{"compound": "vanadium interstitial in amorphous Ru₈₀P₂₀", "system": "initial guess: largest voids, structure relaxed, mean across sites", "method": "PBEsol on r²SCAN geometries", "remark": "the same calculation in r2SCAN missed its lab check; a learned potential made the glass; single hops understate the barrier to diffusion", "barrier of the easiest single hop [eV]": 1.16}
{"compound": "platinum interstitial in amorphous Mo₂C", "system": "initial guess: largest voids, structure relaxed, mean across sites", "method": "r²SCAN", "remark": "this method missed its lab check; a learned potential made the glass; other atoms move most in some hops; single hops understate the barrier to diffusion", "barrier of the easiest single hop [eV]": 1.92, "solution energy at the easiest hop's saddle (against bulk Pt) [eV]": 2.68}
{"compound": "lanthanum interstitial in amorphous Ti₃₈B₂₅N₃₇", "system": "initial guess: largest voids, structure relaxed, mean across sites", "method": "r²SCAN", "remark": "this method missed its lab check; a learned potential made the glass; other atoms move most in some hops; single hops understate the barrier to diffusion", "barrier of the easiest single hop [eV]": 2.15, "solution energy at the easiest hop's saddle (against bulk La) [eV]": 2.02}
{"compound": "sodium interstitial in amorphous W₃₉Si₂₃N₃₈", "system": "initial guess: largest voids, structure relaxed, mean across sites", "method": "r²SCAN", "remark": "this method missed its lab check; a learned potential made the glass; the glass settled further at some sites; single hops understate the barrier to diffusion", "barrier of the easiest single hop [eV]": 2.38, "solution energy at the easiest hop's saddle (against bulk Na) [eV]": 1.99}
{"compound": "tantalum interstitial in amorphous TiB₂", "system": "initial guess: largest voids, structure relaxed, mean across sites", "method": "RPBE on r²SCAN geometries", "remark": "the same calculation in r2SCAN missed its lab check; a learned potential made the glass; the glass settled further at some sites; single hops understate the barrier to diffusion", "barrier of the easiest single hop [eV]": 3.29, "solution energy at the easiest hop's saddle (against bulk Ta) [eV]": 2.21}
{"compound": "vanadium interstitial in amorphous W₂C", "system": "initial guess: largest voids, structure relaxed, mean across sites", "method": "r²SCAN", "remark": "this method missed its lab check; a learned potential made the glass; the glass settled further at some sites; single hops understate the barrier to diffusion", "barrier of the easiest single hop [eV]": 1.81, "solution energy at the easiest hop's saddle (against bulk V) [eV]": 1.32}
{"compound": "niobium interstitial in amorphous Ru₈₀P₂₀", "system": "initial guess: largest voids, structure relaxed, mean across sites", "method": "RPBE on r²SCAN geometries", "remark": "the same calculation in r2SCAN missed its lab check; a learned potential made the glass; other atoms move most in some hops; single hops understate the barrier to diffusion", "barrier of the easiest single hop [eV]": 1.39}
{"compound": "lithium interstitial in amorphous Ru₇₀Ta₃₀", "system": "initial guess: largest voids, structure relaxed, mean across sites", "method": "r²SCAN", "remark": "this method missed its lab check; a learned potential made the glass; single hops understate the barrier to diffusion", "barrier of the easiest single hop [eV]": 1.19}
{"compound": "niobium interstitial in amorphous Cu₅₀Ta₅₀", "system": "initial guess: largest voids, structure relaxed, mean across sites", "method": "r²SCAN", "remark": "this method missed its lab check; a learned potential made the glass; some hops end in hardly any well; single hops understate the barrier to diffusion", "barrier of the easiest single hop [eV]": 1.44}
{"compound": "potassium interstitial in amorphous ZrB₂", "system": "initial guess: largest voids, structure relaxed, mean across sites", "method": "PBEsol on r²SCAN geometries", "remark": "the same calculation in r2SCAN missed its lab check; a learned potential made the glass; single hops understate the barrier to diffusion", "barrier of the easiest single hop [eV]": 3.14, "solution energy at the easiest hop's saddle (against bulk K) [eV]": 7.12}
{"compound": "phosphorus interstitial in amorphous TaC", "system": "initial guess: largest voids, structure relaxed, mean across sites", "method": "PBEsol on r²SCAN geometries", "remark": "the same calculation in r2SCAN missed its lab check; a learned potential made the glass; the glass settled further at some sites; single hops understate the barrier to diffusion", "barrier of the easiest single hop [eV]": 1.51, "solution energy at the easiest hop's saddle (against bulk P) [eV]": 1.16}
{"compound": "gold interstitial in amorphous Ti₃₈B₂₅N₃₇", "system": "initial guess: largest voids, structure relaxed, mean across sites", "method": "RPBE on r²SCAN geometries", "remark": "the same calculation in r2SCAN missed its lab check; a learned potential made the glass; single hops understate the barrier to diffusion", "barrier of the easiest single hop [eV]": 1.14, "solution energy at the easiest hop's saddle (against bulk Au) [eV]": 3.16}
{"compound": "rhenium interstitial in amorphous Ti₃₅Al₁₅N₅₀", "system": "initial guess: largest voids, structure relaxed, mean across sites", "method": "PBEsol on r²SCAN geometries", "remark": "the same calculation in r2SCAN missed its lab check; a learned potential made the glass; single hops understate the barrier to diffusion", "barrier of the easiest single hop [eV]": 1.91, "solution energy at the easiest hop's saddle (against bulk Re) [eV]": 3.63}
{"compound": "an extra In atom in amorphous W64B20N16", "system": "relaxed from the largest voids, mean over sites", "method": "r²SCAN", "remark": "this method missed its lab check; a learned potential made the glass; other atoms move most in some hops; some hops don't start from their lowest state; single hops understate the barrier to diffusion", "barrier of the easiest single hop [eV]": 2.43, "solution energy at the easiest hop's saddle (against bulk In) [eV]": 4.69}